DFT (LDA) predicts that monoclinic scandium aluminum indium nitride (Sc3Al2InN6) (No. 12) has an average volume per atom of 10 Å3/atom.
DFT-PBEsol gives cubic intermetallic InMo (No. 221) an average volume per atom of 17 Å3/atom.
MACE-MPA-0 (machine-learned potential) predicts that rhombohedral ordered Hg0.5Zn0.5S (No. 160) has an average volume per atom of 24 Å3/atom.
r2SCAN+D3(BJ) gives monoclinic Se2 Sn1 Te2 Ti1 (No. 6) an average volume per atom of 28 Å3/atom.